When interstitial Ti in stibnite Sb2S3 (Pnma) is calculated with HSE06 hybrid DFT (remark: the guest may have taken a host atom's site; this charge state isn't settled), the distance between Ti and its nearest neighbor S in the 0 charge state is 2.26 Å and the distance between Ti and its nearest neighbor S in the -2 charge state is 2.25 Å. We ran LAK on r2SCAN geometries on an O atom (bonded to 1 In and 3 Zn; 2.77 Å from the defect) at an O vacancy holding two H (charge +2; as one H on metal and a hydroxyl; the missing O was bonded to 4 Zn; nearest metals Zn at 1.9 Å, Zn at 1.9 Å, Zn at 2.1 Å, Zn at 3.2 Å and Zn at 3.4 Å) in amorphous In-Zn oxide (In:Zn = 1:3) (remark: such values missed their lab check; a learned potential made the glass) and found that its C_Q(¹⁷O) is -1.99 MHz. We ran PBEsol ΔSCF on r2SCAN+rVV10 geometries on a C atom (bonded to H, 2 C and Y; one of 12 alike) of intact adsorbed Y(EtCp)3 on α-cristobalite SiO2(101) with 4.9 single silanols per nm² (coverage 0.61 per nm²) (remark: its lab check passed, but had no case like this) and found that its binding energy E_b of the carbon 1s level with respect to the vacuum level of the surface without adsorbates (calibrated to one measured line) is 288.98 eV. We ran DD-RSH-CAM on a vanadium atom occupying an Al lattice site in Al7GaN8 (#8) (an ordered alloy, on the 4b site with 4 N neighbours at a mean 1.89 Å) and found that its distance between V and its nearest neighbor N in the -1 charge state is 2.07 Å and its off-center distance of the V dopant, charge state -1 is 0.07 Å. We ran r2SCAN+rVV10 on a free-standing (0001) film of 7 cation layers cut from wurtzite (P63mc) GaN (2×2 cell, with 3 × (OH⁻ added on the positive face and H⁺ added on the negative face), doped with 1 In for Ga per 35 Å² cell, dopants in the middle layers) (remark: not checked against measurements) and found that its mean CN_eff(In) is 4.0, its average length of the bonds formed by indium is 2.090 Å, its average q_Bader(In) is 1.56 e and its mean change in the vectors of bonds distant from the dopant sites is 0.01 Å. We ran LAK on r2SCAN geometries on an O atom (bonded to 4 In at 2.22 to 2.47 Å) in amorphous indium zinc oxide with an atomic In:Zn ratio of 1:2 (defect-free, quenched sample 7) (remark: such values missed their lab check; a learned potential made the glass) and found that its C_Q(¹⁷O) is -1.85 MHz. When interstitial W in monoclinic HfO2 (P21/c) (net spin 0 μB at charge +6 and 1 μB at charge +5) is calculated with HSE06 hybrid DFT (remark: an unsure charge correction; the host also self-traps holes; such barriers missed their lab check, and real ones can be far lower), the classical hole-capture energy barrier from the crossing of the configuration-coordinate curves, initial charge +5 is 0.00 eV and the hole capture barrier from Marcus theory (initial charge state +5) is 0.00 eV. When an O atom (bonded to 1 H at 1.01 Å, 1 Al at 1.84 Å and 1 Hf at 2.09 Å; bonded to the added H; 0.4 Å into the amorphous HfO2 from the interface) at interstitial H (charge +1; 0.6 Å into the amorphous HfO2 from the interface) in a stack of a-HfO2 on a-Al2O3 is calculated with r2SCAN ΔSCF on HSE06 geometries (remark: atoms' shifts narrowly missed their lab check; one small model of the interface; includes a wider rearrangement of the stack), the ΔBE (O 1s, same atom, with defect minus without) is 1.92 eV. We ran PBEsol ΔSCF on r2SCAN+rVV10 geometries on an O atom (in CHO2; bonded to C, and to Si of the surface) of the adsorbed product of the step NH2* + HCOOH → O2CH* + NH3 on (10-10) face of beta-Si3N4 bearing 4.5 NH2 and 4.5 NH species per square nanometre (coverage 0.76 per nm²) (remark: not checked against measurements; the product may have lower forms) and found that its O 1s core-level shift (CLS) from the line of O bound to C in gas-phase HCOOH is -1.75 eV. We ran optB88-vdW//rev-vdW-DF2 on the reaction Ru(dmbd)(CO)3* → Ru(CH3C(CH2)C(CH2)CH2)(CO)3* + H* on Al-terminated RuAl(100) precovered with 6.2 CH3 per nm² (1.61 nm² cell, dmbd: 2,3-dimethylbutadiene) (remark: the same calculation in rev-vdW-DF2 missed its lab check on clean surfaces' barriers; the barrier may be too high, as the path starts above the reactants' lowest state; it binds differently on the clean surface) and found that its difference in gas-referenced transition-state energy between the covered and clean surfaces (covered − clean) is 1.90 eV. We ran HSE06 hybrid DFT on a Hf atom occupying an Y lattice site in cubic Y2O3 (on the Y site with 6 O neighbours at a mean 2.28 Å, net spin 1 μB at charge 0 and 0 μB at charge -1, in a metastable form at charge 0) (remark: a lower electronic state was found; the host also self-traps holes; such values missed their lab check) and found that its FWHM at 0 K of the luminescence from hole capture by a centre of charge -1 is 0.46 eV. We ran r2SCAN ΔSCF on r2SCAN+rVV10 geometries on a Zr atom (in C7H11NZr; bonded to N and 5 C, and to 3 O of the surface) of the adsorbed product of the step O-H* + O-Zr(C5H5)(NMe2)2* → (O)2Zr(C5H5)(NMe2)* + HNMe2 (earlier: ZrCp(NMe2)3 binds at O-H and loses NMe2 as HNMe2) on hydroxylated α-Al2O3(0001), with 15.3 bridging OH per nm² (coverage 0.73 per nm²) (remark: its lab check passed, but had no case like this; its calibration, in a metal, may not carry over; the product may have lower forms; less sure for a transition metal in a compound) and found that its binding energy E_b of the zirconium 3d5/2 level with respect to the vacuum level of the surface without adsorbates (calibrated to one measured line) is 185.49 eV. When an O atom (bonded to 4 Ga at 1.97 to 2.19 Å; 0.1 Å from the defect's centre; 1.5 Å into the GaN from the interface at the Ga face (0001) of GaN) at an N vacancy (charge +1; 1.5 Å into the GaN from the interface at the Ga face (0001) of GaN) in a stack of Al2O3/GaN(0001) is calculated with HSE06 ΔSCF (remark: atoms' shifts narrowly missed their lab check; one small model of the interface; the glass has partly ordered; includes a wider rearrangement of the stack; atoms move off their sites), the ΔBE (O 1s, same atom, with defect minus without) is 0.40 eV. We ran r2SCAN+rVV10 on polar orthorhombic (Pca21) Hf0.5Zr0.5O2 with Sc on 12.5% of the cation sites and compensating vacancies on 3.12% of the O sites ((001) film at 0% biaxial strain, one quasi-random Hf14Zr14Sc4O62 cell, uniform polarization reversal with oxygen crossing the cation planes, through Pbcm) (remark: not checked against measurements) and found that its polarization switching barrier is 181.6 meV per formula unit, its ΔE(reversed − initial), same dopant site occupancy is 14.6 meV per formula unit and its half of the polarisation reversal 2P_s along the c-axis is 72.7 μC/cm². When the band of the symmetric C-H stretch of CH3 bonded to Si (2 modes per cell) at the reacting site after the step SiMe3* → SiMe2* + Me* (earlier: SiMe3(NMe2) dissociates at its bond to NMe2) on bare Al(111) (1.1 nm² cell) is calculated with DFT (PBEsol) (remark: such values missed their lab check in r2SCAN+rVV10; the product may have lower forms), the harmonic vibrational frequency (intensity-weighted average) is 2918 cm⁻¹. We ran RPBE at r2SCAN's lattice on the B–vacancy complex (B(Mg)–V(O)) in B1 MgO (charge 0, Cs symmetry, local vibrational mode: the highest of 2) (remark: its lab check passed, but had no case like this) and found that its harmonic wavenumber ν̃ is 757 cm⁻¹. We ran r2SCAN molecular dynamics on a knocked-on sulfur atom in WS2 (2H polytype, bonded to 3 W, 150-atom cell at 0 K, at r2SCAN+rVV10's lattice, kicked along [0.8 -1 0.2 -0.14], 60° from pointing at a bonded neighbour, on a line that passes 1.4 Å from the S atom 2.8 Å ahead, one trajectory after a recoil of 14.3 eV) and found that its PKA displacement at t = 40.05 fs is 2.75 Å, its PKA displacement at t = 58.88 fs is 3.60 Å, its PKA displacement at t = 90.58 fs is 4.14 Å, its PKA displacement at t = 130.73 fs is 4.46 Å, its PKA displacement at t = 197.23 fs is 5.77 Å and its PKA displacement at t = 296.9 fs is 5.22 Å. When an O atom (bonded to 4 Zn; 3.54 Å from the defect) at an O vacancy holding one H (charge +1; as H on metal; the missing O was bonded to 4 Zn; nearest metals Zn at 1.9 Å, Zn at 1.9 Å, Zn at 2.1 Å, Zn at 2.6 Å and Zn at 3.2 Å) in amorphous indium zinc oxide with an atomic In:Zn ratio of 1:5 is calculated with r2SCAN meta-GGA (remark: not checked against measurements; a learned potential made the glass; without the cell's charged background, about 0.2 eV higher per unit of positive charge; with the core hole its sign may differ), the O 1s binding energy shift in the initial-state approximation, relative to the O mean in the pristine film is -0.32 eV and the initial-state ΔBE(O 1s) vs. the same atom without the defect is 0.12 eV. When gaseous TeOF4 (name: tetrafluorooxotellurium) is calculated with binary-encounter-Bethe (BEB) theory on G0W0 levels//ωB97X-D3(BJ) (remark: not checked against measurements), the total electron impact ionisation cross-section at 15 eV is 0.155 Å², the total electron impact ionisation cross-section at 20 eV is 1.29 Å², the total electron impact ionisation cross-section at 30 eV is 4.15 Å², the total electron impact ionisation cross-section at 50 eV is 7.34 Å², the total electron impact ionisation cross-section at 70 eV is 8.69 Å² and the total electron impact ionisation cross-section at 100 eV is 9.29 Å². We ran PBEsol on HSE06 geometries on the Mg–P complex (Mg(Si)–P(C)) in 4H-SiC (4H polytype, charge 0, spin 1/2, on the quasi-cubic site of C and the quasi-cubic site of Si, about Cs symmetry, nucleus: C with 3 Si at 1.85 to 1.88 Å and 1 Mg at 2.13 Å, with the most spin) and found that its isotropic ¹³C hyperfine coupling constant is 28.2 MHz, its axial component b of the carbon-13 hyperfine tensor (A∥ = a + 2b) is 34.6 MHz and its net spin within the atom's Voronoi cell is 0.369 electrons. When the reaction H2S(g) → S(surface) + H2(g) on originally adsorbate-free Si(100) with buckled dimer rows in p(2×2) order, with 0.8 S nm⁻² added by adsorption (1.18 nm² cell) is calculated with r2SCAN+rVV10 (remark: this method missed its lab check on metals), the ΔE_r averaged over coverage from 0 to this value is -1.73 eV. When an ordered monolayer of the thiol C11H22S (R-SH → RS* + ½ H2, R = undec-10-enyl) on clean Ir(111) (5.24 molecules per nm², 1 per cell) is calculated with r2SCAN+rVV10 on rev-vdW-DF2 geometries (remark: not checked against measurements; a thicker slab probably binds a little more strongly), the per-molecule reaction energy ΔE_r (from the uncoated surface and gaseous reactant, ΔE_r < 0 favorable) is -2.48 eV. When the reaction of Al(CH3)2Cl with PH3 to form Al(CH3)(PH2)Cl and CH4 in the gas phase is calculated with PW6B95-D3(BJ)//ωB97X-D3(BJ), the ΔH of reaction at 298 K is -47.6 kJ/mol. We ran rev-vdW-DF2 on C–SiI2 bond scission in cyclo[C(CH3)(SiI2)CHCHCHCH]* giving (MeCp)* + SiI2* on Si-terminated HfSi(210) (lattice axes b < c < a) (remark: this method missed its lab check) and found that its activation barrier relative to the adsorbed reactant is 0.92 eV.